Calculated properties

r2SCAN predicts that Ge on Y's site next to a vacancy of O in cubic Y2O3 (space group Ia-3) (charge -3, on the Y site with 6 O at 2.25 to 2.33 Å) has a Bader charge of Y (one atom 4.2 Å from the defect's centre) of 2.19 e, a Bader charge of Y (one atom 4.5 Å from the defect's centre) of 2.19 e and a Bader charge of Y (one atom 4.6 Å from the defect's centre) of 2.20 e.